LaGa6Al in P4/mmm, Ni substituting for Al, 1 in 4 by MACE-MPA-0 (machine-learned potential) -> substitution energy E_sub -1.1 eV
Hf10Ga6C in #162, neutral interstitial gallium, 34-atom cell, from the pure elements by r2SCAN+SOC (remark: doubtful: it includes the strain energy of another functional's geometry) -> formation energy E_f 0.7 eV
inverse trirutile Cr2WO6 in #136, neutral chromium monovacancy, 36-atom cell by HSEsol (remark: not the ground state) -> calculated largest gap near E_F 0.669 eV, calculated highest occupied to lowest unoccupied eigenvalue gap 0.390 eV, total magnetization of the cell 18 μB, largest on-site spin moment 2.853 μB
NiVO4(110) slab in #15, 9.0 Å film by DFT-r2SCAN -> conduction band minimum below the vacuum level 7.3 eV
Cu2GeSeTe2(100) slab in #44, 4.2 Å film by DFT-HSE06 (remark: doubtful: it includes the strain energy of another functional's geometry) -> surface energy per unit area 0.2 J/m²
Cd4Zn4S5Te3 in P3m1, neutral Zn vacancy (next to 4 Te), 48-atom cell by r2SCAN+D3(BJ) -> calculated highest occupied to lowest unoccupied eigenvalue gap 0.000 eV
ordered PtS0.5Se1.5, ultrathin sheet by DFT (LDA) (remark: doubtful) -> conduction band minimum below the vacuum level 4.8 eV
Ti2V2Mn(101) slab in #139, 11.8 Å film by DFT-r2SCAN -> surface energy per unit area 2.6 J/m²